According to HSE06 on r2SCAN geometries, a Zn atom (bonded to 5 O; 2.46 Å from the defect) at interstitial H (charge -1; as a hydroxyl; nearest metals Zn at 2.3 Å, Zn at 2.4 Å, Zn at 2.5 Å, Zn at 2.5 Å and Zn at 2.5 Å) in amorphous InZnO_x (In/Zn = 1/3) (remark: such values missed their lab check; a learned potential made the glass; it may ionize in a larger cell; metals trap two of the electrons, and in HSE06 such forms are almost never as stable as charge +1) has a ⁶⁷Zn C_Q of 13.1 MHz. At the LAK on r2SCAN geometries level, a Zn atom (bonded to 4 O; 1.87 Å from the defect) at an O vacancy (charge +2; the missing O was bonded to 1 In, 1 Ga and 2 Zn; nearest metals Zn at 1.9 Å, Ga at 2.0 Å, Zn at 2.4 Å, In at 2.5 Å and Ga at 3.2 Å) in amorphous InGaZnO4 (remark: such values missed their lab check; a learned potential made the glass) shows a ⁶⁷Zn C_Q of 21.0 MHz.